Calculated properties

ωB97M-V//ωB97X-D3(BJ) predicts that the dissociative attachment of a free electron to SiOI2 (gas phase, products SiOI⁻ and I) (remark: not checked against measurements) has a thermodynamic energy threshold E_thr at 0 K of -0.81 eV.

CCSD(T)//ωB97X-D3(BJ) predicts that the gas-phase dissociative ionization e⁻ + HCOF → HCO⁺ + F + 2 e⁻ (remark: not checked against measurements) has a thermodynamic energy threshold E_thr at 0 K of 13.23 eV.

B2GP-PLYP-D3(BJ)//ωB97X-D3(BJ) gives the process SiH3(OCH2CF3)(g) + e⁻ → SiH3(g) + OCH2CF3⁺(g, rearranged) + 2e⁻ (remark: not checked against measurements) a thermodynamic energy threshold E_thr at 0 K of 12.56 eV.

B2GP-PLYP-D3(BJ)//ωB97X-D3(BJ) gives the gas-phase dissociative electron attachment e⁻ + Ti(NCO)(OMe)3 → Ti(NCO)(OMe)2 + OCH3⁻ (remark: not checked against measurements) a thermodynamic energy threshold E_thr at 0 K of 2.69 eV.

r²SCAN-D4//ωB97X-D3(BJ) predicts that the gas-phase dissociative ionization e⁻ + AlMe2(nPr) → AlMe2⁺ + nPr + 2 e⁻ (remark: not checked against measurements) has a thermodynamic energy threshold E_thr at 0 K of 9.28 eV.

ωB97M-V//ωB97X-D3(BJ) gives the gas-phase dissociative ionization e⁻ + SiH2(PH3) → SiH(PH3)⁺ + H + 2 e⁻ (remark: not checked against measurements) a thermodynamic energy threshold E_thr at 0 K of 9.99 eV.

ωB97M-V//ωB97X-D3(BJ) predicts that the gas-phase dissociative electron attachment e⁻ + BCl2(dmae) → BCl(dmae)⁻ (as loosely held pieces) + Cl (dmae: 2-dimethylaminoethoxo) (remark: not checked against measurements) has a thermodynamic energy threshold E_thr at 0 K of 4.38 eV.

B2GP-PLYP-D3(BJ)//ωB97X-D3(BJ) gives the gas-phase dissociative ionization e⁻ + BBr3(SMe2) → BBr2(SMe2)⁺ + Br + 2 e⁻ (remark: not checked against measurements) a thermodynamic energy threshold E_thr at 0 K of 9.52 eV.